Task: estimate the GGA-PBEsol result for RbCdGaBr6 (P312).
Answer: energy of formation -1.2 eV per atom

Q: What does r²SCAN give for LuHOSe (P21/m)?
A: The mean distance from the Lu site to its 3 nearest neighbours is 2.302 Å.

Task: estimate the HSE result for V4Au3 (P6/mmm).
Answer: volume 16 Å³ per atom

Q: What does r²SCAN+SOC give for ZrCu5Ga (P4/mmm)?
A: The volume is 15 Å³ per atom.